Simulation summary

Tl2HgPuCl6 (R3) was studied in r2SCAN+U, where its first-neighbor distance r(Pu–Cl) equals 2.61 angstrom, its first-neighbor distance r(Tl–Cl) equals 3.19 angstrom and its first-neighbor distance r(Tl–Hg) equals 3.51 angstrom.
Within r2SCAN+rVV10, RbYBeTe3 (Cmcm) is found to have a first-neighbor distance r(Be–Te) of 2.47 angstrom, a first-neighbor distance r(Y–Te) of 3.03 angstrom and a first-neighbor distance r(Rb–Te) of 3.64 angstrom.
Within r2SCAN, Sc2MgHfP4 (P2/m) is found to have a first-neighbor distance r(Hf–P) of 2.63 angstrom, a first-neighbor distance r(Sc–P) of 2.64 angstrom and a first-neighbor distance r(Mg–P) of 2.66 angstrom.
TbOI (P4/nmm) was studied in r2SCAN+rVV10, where its first-neighbor distance r(Tb–O) equals 2.25 angstrom and its first-neighbor distance r(Tb–I) equals 3.36 angstrom.
monoclinic Y4Mg3Rh2 (P2/m) was studied in r2SCAN, where its first-neighbor distance r(Y–Rh) equals 2.70 angstrom and its first-neighbor distance r(Mg–Rh) equals 2.95 angstrom.
PtS4F (P-1) was studied in r2SCAN+rVV10, where its first-neighbor distance r(S–F) equals 1.66 angstrom, its S–S nearest-neighbor distance equals 1.93 angstrom and its first-neighbor distance r(Pt–S) equals 2.30 angstrom.
Cs3TiF6 (Immm) was studied in r2SCAN+U, where its first-neighbor distance r(Ti–F) equals 1.97 angstrom and its first-neighbor distance r(Cs–F) equals 2.80 angstrom.
Th3PbC2 (P63/mmc) was studied in r2SCAN, where its first-neighbor distance r(Th–C) equals 2.54 angstrom and its first-neighbor distance r(Th–Pb) equals 3.52 angstrom.
monoclinic PrPm2In3Te6 (C2/m) was studied in r2SCAN+rVV10, where its first-neighbor distance r(Pm–Te) equals 3.16 angstrom, its first-neighbor distance r(Pr–Te) equals 3.19 angstrom and its first-neighbor distance r(In–Te) equals 3.36 angstrom.
monoclinic Ta4V2C3As3 (C2/c) was studied in r2SCAN, where its first-neighbor distance r(V–C) equals 2.12 angstrom, its first-neighbor distance r(Ta–C) equals 2.19 angstrom and its first-neighbor distance r(V–As) equals 2.57 angstrom.
Within r2SCAN+rVV10, trigonal Cs2NdTbS4 (P-3m1) is found to have a first-neighbor distance r(Tb–S) of 2.79 angstrom, a first-neighbor distance r(Nd–S) of 2.85 angstrom and a first-neighbor distance r(Cs–S) of 3.47 angstrom.
Within r2SCAN, tetragonal Zr8Sn (I4/mmm) is found to have a first-neighbor distance r(Zr–Sn) of 3.14 angstrom and a Zr–Zr nearest-neighbor distance of 3.15 angstrom.
tetragonal YBi2O4Te (P4/mmm) was studied in r2SCAN, where its first-neighbor distance r(Bi–O) equals 2.22 angstrom, its first-neighbor distance r(Y–O) equals 2.37 angstrom and its first-neighbor distance r(Bi–Te) equals 3.76 angstrom.
Sr2MgCu6Zn (C2/m) was studied in r2SCAN, where its Cu–Cu nearest-neighbor distance equals 2.42 angstrom, its first-neighbor distance r(Cu–Zn) equals 2.45 angstrom, its first-neighbor distance r(Mg–Cu) equals 2.58 angstrom and its first-neighbor distance r(Sr–Cu) equals 3.22 angstrom.
monoclinic HfI2Br2 (P2/c) was studied in r2SCAN+rVV10, where its first-neighbor distance r(Hf–Br) equals 2.47 angstrom and its first-neighbor distance r(Hf–I) equals 2.85 angstrom.
Within r2SCAN, NbNi15Cu4 (P4/mmm) is found to have a first-neighbor distance r(Ni–Cu) of 2.46 angstrom, a Ni–Ni nearest-neighbor distance of 2.47 angstrom and a first-neighbor distance r(Nb–Ni) of 2.51 angstrom.
Zr2Ta4Al3C3 (C2/c) was studied in r2SCAN, where its first-neighbor distance r(Ta–C) equals 2.14 angstrom, its first-neighbor distance r(Zr–C) equals 2.35 angstrom and its Al–Al nearest-neighbor distance equals 2.76 angstrom.
monoclinic Cs2NiCo3F12 (C2/m) was studied in r2SCAN+U, where its first-neighbor distance r(Co–F) equals 1.89 angstrom, its first-neighbor distance r(Ni–F) equals 1.97 angstrom and its first-neighbor distance r(Cs–F) equals 3.07 angstrom.
Within r2SCAN, monoclinic Ag5Al (Cm) is found to have a first-neighbor distance r(Ag–Al) of 2.78 angstrom and an Ag–Ag nearest-neighbor distance of 2.83 angstrom.
rhombohedral YAgTeS (R-3m) was studied in r2SCAN+rVV10, where its first-neighbor distance r(Y–S) equals 2.69 angstrom and its first-neighbor distance r(Ag–Te) equals 2.83 angstrom.
Ba3Au4In7 (C2/m) was studied in r2SCAN, where its first-neighbor distance r(Au–In) equals 2.81 angstrom and its first-neighbor distance r(Ba–Au) equals 3.36 angstrom.
hexagonal AuNbSe2 (P6_3/mmc) was studied in r2SCAN, where its first-neighbor distance r(Au–Se) equals 2.44 angstrom and its first-neighbor distance r(Nb–Se) equals 2.59 angstrom.
triclinic Mn2Pd5Pt2 (P-1) was studied in r2SCAN, where its first-neighbor distance r(Mn–Pd) equals 2.68 angstrom, its first-neighbor distance r(Mn–Pt) equals 2.70 angstrom and its first-neighbor distance r(Pd–Pt) equals 2.72 angstrom.
Within r2SCAN+rVV10, monoclinic Rb2PbCl4F2 (C2/m) is found to have a first-neighbor distance r(Pb–F) of 2.10 angstrom, a first-neighbor distance r(Pb–Cl) of 2.52 angstrom and a first-neighbor distance r(Rb–F) of 2.75 angstrom.